Calculated properties

hybrid DFT (HSE06) gives trigonal Ag2LaSrGe2(11-20) surface (P-3m1) (thickness t = 4.5 Å) (remark: doubtful: it includes the strain energy of another functional's geometry) a surface energy of 0.92 J/m2.
HISS+SOC predicts that P incorporated on the Ir sublattice (PIr) in tetragonal iridium oxide (P42/mnm) (sublattice concentration 1/8) has a density of states within about 0.4 eV of the Fermi level of 0.121 states/eV per atom.
HSE12s gives the (110) surface of Ca2Ti2SnO8 (C2/m) (10.5 Å film) a theoretical band gap of 5.19 eV.
WC gives orthorhombic AlIn4P2Sb3 (Imm2) a theoretical band gap of 0.00 eV.
r²SCAN+rVV10 predicts that monoclinic VSeSH (Pm) has a theoretical band gap of 0.96 eV.
hybrid DFT (HSE06) gives monoclinic AlGa5As5Sb (Cm) a theoretical widest gap near the Fermi level of 1.259 eV and a theoretical gap between filled and empty levels of 1.259 eV.
DFT (PBEsol) predicts that a (110) film of NbTi (thickness ≈ 14 Å, Ta substituted for the outermost Nb) has a theoretical band gap of 0.00 eV.
vdW-DF2 gives tetragonal Zn4LaMg8 (I4/mmm) (remark: doubtful) a density of states within about 0.4 eV of the Fermi level of 0.382 states/eV per atom.